Computed values

Compound	System	Functional	Remark	Result
amorphous 1:1:4 indium-gallium-zinc oxide	O atom (bonded to 1 In and 3 Zn; to 1 In and 2 Zn without the defect; 3.99 Å from the defect) at interstitial H (charge +1; as a hydroxyl; nearest metals Zn at 2.4 Å, Zn at 2.5 Å, Zn at 2.5 Å, Zn at 2.7 Å and In at 3.2 Å)	HSE06 on r2SCAN geometries	such values missed their lab check; a learned potential made the glass	¹⁷O quadrupole coupling constant (C_Q) 1.59 MHz
amorphous In-Zn oxide (In:Zn = 1:2)	O atom (bonded to 4 Zn at 1.94 to 2.01 Å), defect-free, quenched sample 5	r2SCAN with semicore states	such values missed their lab check; a learned potential made the glass	¹⁷O quadrupole coupling constant (C_Q) 2.08 MHz
amorphous In-Ga-Zn oxide (In:Ga:Zn = 1:4:1)	O atom (bonded to 3 Ga at 1.87 to 2.02 Å), defect-free, quenched sample 5	r2SCAN with semicore states	such values missed their lab check; a learned potential made the glass	¹⁷O quadrupole coupling constant (C_Q) 5.07 MHz
amorphous InZnO_x (In/Zn = 2/1)	O atom (bonded to 3 In and 1 Zn; 2.75 Å from the defect) at interstitial H (charge -1; as a hydroxyl; nearest metals In at 2.4 Å, In at 2.7 Å, In at 2.7 Å, In at 2.8 Å and Zn at 2.8 Å)	r2SCAN	such values missed their lab check; a learned potential made the glass; the structure isn't a minimum in HSE06; it may ionize in a larger cell; metals trap two of the electrons, and in HSE06 such forms are almost never as stable as charge +1	¹⁷O quadrupole coupling constant (C_Q) 1.85 MHz; asymmetry parameter η of the electric field gradient tensor 0.79